First-principles data

Sr3Ti2O7 (Ruddlesden-Popper), (001) film clamped to the lattice of SrRuO3, space group I4/mmm, the ideal Ruddlesden-Popper cell's axes a ≤ b, single domain at 0 K and fixed strain
functional: r2SCAN+rVV10 with PBEsol's Born charges and ε∞
remark: this method missed its lab check
mean static permittivity: 162
static permittivity normal to the film: 26.8
static permittivity along a: 229
static permittivity along b: 229
static permittivity along c: 26.8

P21/c phase of ZrO2, fully relaxed cell
functional: r2SCAN+rVV10
mean static permittivity (at fixed strain): 19.8
lowest principal static permittivity (at fixed strain): 16.1
middle principal static permittivity (at fixed strain): 20.7
highest principal static permittivity (at fixed strain): 22.5

monoclinic (P21/c) ZrO2 with Se on 1.56% of the anion sites, fully relaxed Zr32O63Se supercell
functional: hybrid DFT (HSE06)
mean static permittivity (at fixed strain): 20.4
lowest principal static permittivity (at fixed strain): 16.9
middle principal static permittivity (at fixed strain): 21.1
highest principal static permittivity (at fixed strain): 23.1

rutile-type TiO2–ZrO2 superlattice with (110) interfaces, 1 and 1 cation planes in turn, stress-free, space group Pc, the ideal rutile cell's axes a ≤ b, single domain at 0 K and fixed strain
functional: r2SCAN+rVV10 with PBEsol's Born charges and ε∞
remark: this method missed its lab check; the cell is polar, so this may be a frozen ferroelectric's response; undoped rutile TiO2 comes out much too soft
mean static permittivity: 60.9
static permittivity normal to the layers: 52.1
static permittivity along a: 42.1
static permittivity along b: 42.1
static permittivity along c: 98.3

Zr-substituted perovskite BaTiO3 (1 Zr on Ti sites per 8 formula units), T = 0 K, single domain, constant-strain conditions, stress-free R3m geometry, pseudo-cubic c ≥ b ≥ a
functional: DFT (LDA)
remark: the same calculation in r2SCAN+rVV10 missed its lab check; the cell is polar, so this may be a frozen ferroelectric's response
mean static permittivity: 55.8
static permittivity along a: 55.8
static permittivity along b: 55.8
static permittivity along c: 55.8

HfO2 in the tetragonal P42/nmc phase with 12.5% titanium substitution on the cation sublattice, film constrained in plane to the (001) net of the polar phase, biaxially strained by +2%, own lowest-energy orientation, alloy modeled by one Hf28Ti4O64 SQS
functional: DFT (LDA)
remark: the same calculation in r2SCAN+rVV10 missed its lab check; the tetragonal cell is distorted, and is tetragonal only on average
mean static permittivity (at fixed strain): 32.0
static permittivity normal to the film (at fixed strain, with its fourfold axis in the film's plane): 37.3
lowest principal static permittivity (at fixed strain): 19.3
middle principal static permittivity (at fixed strain): 37.3
highest principal static permittivity (at fixed strain): 39.3

t-Hf0.5Zr0.5O2:Ga (P42/nmc) with 6.25% Ga on the cation sublattice and 1.56% charge-compensating V_O on the O sublattice, film constrained in plane to the (111) net of the polar phase, biaxially strained by -1%, own lowest-energy orientation, alloy modeled by one Hf15Zr15Ga2O63 SQS
functional: r2SCAN+rVV10
remark: this method missed its lab check; the tetragonal cell is distorted, and is tetragonal only on average
mean static permittivity (at fixed strain): 36.0
static permittivity normal to the film (at fixed strain, with its fourfold axis at about 55° to the film's normal): 38.7
lowest principal static permittivity (at fixed strain): 18.9
middle principal static permittivity (at fixed strain): 42.4
highest principal static permittivity (at fixed strain): 46.7

tetragonal (P42/nmc) Hf0.5Zr0.5O2 with Ba on 3.12% of the cation sites and compensating vacancies on 1.56% of the O sites, clamped to the polar phase's (001) plane at -1% biaxial strain, in its own lowest orientation, one quasi-random Zr16Hf15BaO63 cell
functional: DFT-PBEsol
remark: the same calculation in r2SCAN+rVV10 missed its lab check; the tetragonal cell is distorted, and is tetragonal only on average
mean static permittivity (at fixed strain): 34.0
static permittivity normal to the film (at fixed strain, with its fourfold axis in the film's plane): 34.5
lowest principal static permittivity (at fixed strain): 31.6
middle principal static permittivity (at fixed strain): 33.4
highest principal static permittivity (at fixed strain): 37.0

monoclinic (P21/c) HfO2 with Y on 12.5% of the cation sites and compensating vacancies on 3.12% of the O sites, with the dopants filling adjacent cation planes in turn, normal to the polar phase's c axis, stress-free, Hf28Y4O62 cell
functional: r2SCAN+rVV10
mean static permittivity (at fixed strain): 18.3
lowest principal static permittivity (at fixed strain): 15.9
middle principal static permittivity (at fixed strain): 18.4
highest principal static permittivity (at fixed strain): 20.6

HfO2:Si (6.25 cat%) in the monoclinic P21/c phase, film constrained in plane to the (001) net of the polar phase, biaxially strained by -1%, own lowest-energy orientation, alloy modeled by one Hf30Si2O64 SQS
functional: DFT (r2SCAN)
remark: not checked against measurements; the monoclinic phase is strongly distorted
mean static permittivity (at fixed strain): 18.3
static permittivity normal to the film (at fixed strain, with its long axis along the film's normal and its twofold axis in the film's plane): 16.4
mean optical permittivity: 4.46
lowest principal static permittivity (at fixed strain): 15.5
middle principal static permittivity (at fixed strain): 17.2
highest principal static permittivity (at fixed strain): 22.1

TiO2 in the rutile structure, (001)-oriented film with 50% of the coherent strain on RhO2, P42/mnm symmetry, axes of the ideal rutile cell, a ≤ b, monodomain at 0 K and fixed strain
functional: r2SCAN+rVV10 with PBEsol's Born charges and ε∞
remark: this method missed its lab check; functionals disagree over twofold along one direction; undoped rutile TiO2 comes out much too soft
mean static permittivity: 227
static permittivity normal to the film: 304
static permittivity along a: 188
static permittivity along b: 188
static permittivity along c: 304

perovskite BaTiO3 with 1 V_Ti + 2 V_O per 8 f.u., lowest-energy ordering found, stress-free Cm structure, pseudocubic setting with a ≤ b ≤ c, clamped single-domain response at 0 K
functional: DFT (LDA)
remark: the same calculation in r2SCAN+rVV10 missed its lab check; the cell is polar, so this may be a frozen ferroelectric's response
mean static permittivity: 93.1
static permittivity along a: 105
static permittivity along b: 105
static permittivity along c: 69.8

monoclinic (P21/c) Hf0.5Zr0.5O2 with Ba on 6.25% of the cation sites and compensating vacancies on 3.12% of the O sites, clamped to the polar phase's (001) plane at -2% biaxial strain, in its own lowest orientation, one quasi-random Hf15Zr15Ba2O62 cell
functional: DFT-PBEsol
remark: not checked against measurements
mean static permittivity (at fixed strain): 19.0
static permittivity normal to the film (at fixed strain, with its long axis along the film's normal and its twofold axis in the film's plane): 16.8
mean optical permittivity: 5.14
lowest principal static permittivity (at fixed strain): 16.2
middle principal static permittivity (at fixed strain): 20.3
highest principal static permittivity (at fixed strain): 20.6

Dy-doped m-HfO2 (P21/c), 6.25 cat% Dy, with 1.56% compensating O vacancies, zero stress, one Hf30Dy2O63 special quasirandom structure (SQS)
functional: r2SCAN+rVV10
mean static permittivity (at fixed strain): 17.0
lowest principal static permittivity (at fixed strain): 14.4
middle principal static permittivity (at fixed strain): 17.6
highest principal static permittivity (at fixed strain): 19.1

polar Pca2₁ phase of ZrO2 with 3.12 cat.% Ni and compensating vacancies on 1.56% of O sites, zero stress, one Zr31NiO63 special quasirandom structure (SQS)
functional: r2SCAN+rVV10
mean static permittivity (at fixed strain): 24.5
static permittivity along the long axis a (at fixed strain): 21.0
static permittivity along b (at fixed strain): 26.0
static permittivity along the polar axis c (at fixed strain): 26.6

polar Pca2₁ phase of Hf0.5Zr0.5O2 with 6.25 cat.% Y and compensating vacancies on 1.56% of O sites, (111) film, -3% biaxial strain, one Hf15Zr15Y2O63 SQS
functional: r2SCAN+rVV10
remark: not checked against measurements
mean static permittivity (at fixed strain): 22.8
static permittivity normal to the film (at fixed strain): 23.5
mean optical permittivity: 4.83
static permittivity along the long axis a (at fixed strain): 18.9
static permittivity along b (at fixed strain): 22.7
static permittivity along the polar axis c (at fixed strain): 26.6